{"compound": "gallium(III) nitride", "system": "complex of a S substitutional on N and a missing N atom, charge +1, spin 1/2, about C1 symmetry, nucleus: Ga with 3 N at 1.93 to 1.98 Å, 3.09 Å from the atom with the most spin", "method": "hybrid DFT (HSE06)", "quadrupole coupling eQVzz/h of ⁶⁹Ga [MHz]": 33.6, "field-gradient asymmetry η": 0.32, "net spin on the atom (in its Voronoi cell) [electrons]": 0.165, "net s spin on the atom (in its PAW sphere) [electrons]": 0.038, "net p spin on the atom (in its PAW sphere) [electrons]": 0.054, "net d spin on the atom (in its PAW sphere) [electrons]": 0.005}
{"compound": "copper", "space_group": "Fm-3m, #225", "system": "(111) cleavage through a layer of substitutional In on Cu sites, Γ_In = 18.09 nm⁻² (1 per primitive 2D cell), cell charge q = 0, cleaved between atomic planes spaced by 2.06 Å", "method": "DFT (r2SCAN)", "remark": "not checked against measurements", "relaxed work of separation (both faces together) [J/m²]": 1.167}
{"compound": "reactant complex of the gas-phase oxidative addition Rh(hfac)(CO) + HI → RhH(hfac)I(CO)", "system": "singlet; hfac: hexafluoroacetylacetonate", "method": "ωB97M-V//ωB97X-D3(BJ)", "remark": "not checked against measurements", "enthalpy at 298 K relative to the separated reactants [kJ/mol]": -98.3}
{"compound": "hydroxylated α-cristobalite SiO2(101) with 4.9 single silanols per nm²", "system": "reaction O-Sb(OEt)2* + H → O-Sb(OEt)* + EtOH (ligand's removal by a hydrogen atom; following O-H* + Sb(OEt)3 → O-Sb(OEt)2* + EtOH; the grafted Sb is bonded to one O of the surface), 1.63 nm² simulation cell", "method": "r2SCAN+rVV10", "Bader charge of the reacting Sb atom at the transition state [e]": 1.82, "Bader charge of the reacting O atom at the transition state [e]": -1.09, "Bader charge of the reacting H atom at the transition state [e]": 0.06}
{"compound": "amorphous phase of In-Ga-Zn-O with 1:1:2 cation stoichiometry", "system": "O atom (bonded to 1 In, 1 Ga and 2 Zn; 2.68 Å from the defect) at an O vacancy (charge +2; the missing O was bonded to 1 In, 1 Ga and 1 Zn; nearest metals In at 2.2 Å, Ga at 2.3 Å, Zn at 2.4 Å, Zn at 3.2 Å and Zn at 3.3 Å)", "method": "DFT (r2SCAN)", "remark": "not checked against measurements; a learned potential made the glass; without the cell's charged background, about 0.2 eV higher per unit of positive charge; with the core hole its sign may differ", "initial-state O 1s binding-energy shift (relative to its element's mean in the defect-free film) [eV]": 0.90, "initial-state O 1s binding-energy shift (relative to the same atom without the defect) [eV]": 0.66}
{"compound": "adsorbed CHCO on Rh(100)", "method": "RPBE//rev-vdW-DF2", "remark": "the same calculation in rev-vdW-DF2 missed its lab check", "formation energy (against CH4(g), H2O(g) and H2(g)) [eV]": 3.04}
{"compound": "clean monoclinic ZrO2(-111) slab", "system": "Si atom (bonded to 2 H and 2 N, and to O of the surface) of intact adsorbed SiH2(NHtBu)2, adsorbate coverage of 0.75 per nm²", "method": "PBEsol ΔSCF on r2SCAN+rVV10 geometries", "remark": "its lab check passed, but had no case like this", "core-level Si 2p3/2 binding energy (from the vacuum level of the adsorbate-free surface, calibrated to one measured line) [eV]": 106.43}
{"compound": "elementary step Ir(CH2CHCH2)3* → Ir(CH2CHCH2)2* + CH2CHCH2* on Ir(111) in the presence of 3.1 preadsorbed CH2CHCH2 per nm²", "system": "periodic surface cell of 1.61 square nanometres", "method": "harmonic transition-state theory on optB88-vdW//rev-vdW-DF2", "remark": "the same calculation in rev-vdW-DF2 missed its lab check on clean surfaces' barriers; any barrier to entering the layer is left out; may be too fast, as any rise to the separated fragments isn't counted", "log10 of the reaction probability per collision from the gas (300 °C, if the layer doesn't block it)": -1.4}
{"compound": "cerium-doped Hf0.5Zr0.5O2, antipolar orthorhombic phase (Pbca), dopant concentration 12.5% of cation sites", "system": "in-plane cell vectors of the polar phase's (001) plane scaled by -2% biaxial strain, own orientation of lowest energy, one special quasi-random Hf14Zr14Ce4O64 cell", "method": "r2SCAN+rVV10", "volume per cation site [Å³]": 34.21, "mean in-plane stress (positive if tensile) [GPa]": -0.4}
{"compound": "(2×1)-reconstructed Si(100) surface with one Si–OH and one Si–H per dimer, all Si–OH on the same side of the row", "system": "C atom (in a molecule with no bond to the surface; bonded to 2 H and 2 C; one of 4 alike) of intact adsorbed HexSH, adsorbate coverage of 0.85 per nm²", "method": "r2SCAN on r2SCAN+rVV10 geometries", "remark": "the surface is metastable, as it has a lower form", "Bader charge of C (ground state) [e]": 0.05, "Bader charge of C (with the core hole, counting its charge) [e]": -1.05, "adsorbate's gain of Bader electrons with the core hole (which overstates the charge transfer)": 0.06, "range of the initial-state C 1s shifts over the like atoms (highest less lowest) [eV]": 0.24}
{"compound": "amorphous In-Ga-Zn oxide (In:Ga:Zn = 1:4:1)", "system": "Ga atom (bonded to 4 O; 3.99 Å from the defect) at an O vacancy holding one H (charge +1; as H on metal; the missing O was bonded to 1 In and 2 Ga; nearest metals Ga at 1.8 Å, Ga at 1.9 Å, In at 2.4 Å, Ga at 3.2 Å and Ga at 3.5 Å)", "method": "DFT (r2SCAN)", "remark": "such values missed their lab check; a learned potential made the glass", "quadrupole coupling C_Q of ⁷¹Ga [MHz]": 14.9, "field-gradient asymmetry η": 0.84}
{"compound": "H_O in the TiN(001)/m-HfO2(010)/TiN(001) stack with 7.5 excess O per nm²", "system": "in m-HfO2, 10.0 Å from the outermost atomic plane of the electrode at interface 1, coordinated by 3 Hf, 9.4×10¹³ cm⁻²", "method": "LAK", "remark": "one site in one model", "charge state at the electrode's Fermi level [e]": 1, "number of Bader electrons that the electrode gains from the defect": 0.36, "Bader charge of the H atom [e]": -0.67}